## reaction in which H2O2 oxidizes the Si-Si bond of the silicon model cluster Si(OH)3-SiH3 in water, no additional explicit water molecules, 1 M etchant, stepwise oxidation
r2SCAN-D4/SMD//B3LYP-D4 results
remark: this method missed its lab check
ΔG_RC relative to isolated reactants (T = 25 °C): 17.7 kJ mol⁻¹
Gibbs energy of activation for TS1 measured from the separated reactants (Si-O formation and H transfer, 25 °C): 112.0 kJ mol⁻¹
free energy ΔG of the reaction intermediate referenced to infinitely separated reactants (adduct, 25 °C): 66.0 kJ mol⁻¹
second transition-state free energy at 25 °C for silicon–oxygen bond formation with hydrogen transfer and cleavage of the Si–Si and O–O bonds, referenced to infinitely separated reactants: 55.2 kJ mol⁻¹
ΔG(separated reactants → product complex) at 25 °C: -530.6 kJ mol⁻¹